Calculated properties

crystal	case	theory	remark	C_Q (e²qQ/h) of ⁷¹Ga [MHz]
amorphous InGaZnO4 quenched at 3 K/ps	Ga atom (bonded to 4 O; 2.96 Å from the defect) at an O vacancy (charge +2; the missing O was bonded to 2 In and 2 Ga; nearest metals Ga at 2.0 Å, Ga at 2.3 Å, In at 2.5 Å, In at 2.5 Å and Ga at 3.0 Å)	LAK on r²SCAN geometries	such values missed their lab check; a learned potential made the glass	15.7